LAK on r2SCAN geometries gives an O atom (bonded to 1 Ga and 3 Zn; 3.84 Å from the defect) at interstitial H (charge -1; as H on metal; nearest metals In at 1.8 Å, Zn at 2.0 Å, Zn at 2.5 Å, Ga at 3.2 Å and Zn at 3.2 Å) in InGaZnO4 (amorphous, quench rate = 270 K/ps) (remark: such values missed their lab check; a learned potential made the glass; usually not the lowest form at this charge; includes a lasting rearrangement of the glass) a ¹⁷O NMR quadrupolar coupling parameter C_Q of 2.25 MHz.